DFT results

Q: What does r2SCAN give for SrNi4Si (Pmma)?
A: The density ρ is 6.85 g/cc, the energy relative to the most stable decomposition products is 50 meV/atom, the E_coh is 4.47 eV atom⁻¹ and the density of states at the Fermi energy is 0.38 per eV per atom.

Measurements on InVO4 (phase not stated) find a density of 4.61 g/cm³ (crystalline phase).
Task: estimate the r2SCANh result for InVO4 (Pnma).
Answer: calculated minimum direct band gap 4.38 eV, density ρ 5.20 g/cc and energy relative to the most stable decomposition products 77 meV/atom

Q: What does r2SCAN+rVV10 give for HgCdTe2 (R3m)?
A: The heat of formation is -0.34 eV atom⁻¹.

Q: What does r2SCAN give for Bi2Ni2S5 (C2/m, #12)?
A: The heat of formation is -0.40 eV atom⁻¹.

Task: estimate the r2SCAN+rVV10 result for RuSF2 (P21).
Answer: heat of formation -1.46 eV atom⁻¹

Q: What does r2SCAN give for the Al2Si2Y(0001) surface (P-3m1, #164)?
A: The vacuum work function is 4.20 eV.

Task: estimate the r2SCAN result for Ag2MgO2 (P-1, #2).
Answer: density ρ 6.44 g/cc, energy relative to the most stable decomposition products 43 meV/atom and E_coh 3.86 eV atom⁻¹

Task: estimate the r2SCAN result for Fe11Ni9Si12 (Amm2, #38).
Answer: heat of formation -0.35 eV atom⁻¹

Task: estimate the r2SCAN+rVV10 result for GeSSe3 (P31, #144).
Answer: density ρ 4.02 g/cc, energy relative to the most stable decomposition products 45 meV/atom and E_coh 3.21 eV atom⁻¹

Task: estimate the r2SCAN+U result for FeScRuO5 (P21/c).
Answer: magnetic moment per atom 0.00 μB/atom

Task: estimate the r2SCAN+U result for Au2RuMoO6 (P3).
Answer: average volume per atom 13.4 Å^3/atom

Q: What does r2SCAN give for the (001) surface of MgB12H9 (C2/m)?
A: The surface formation energy is 0.32 J/m^2.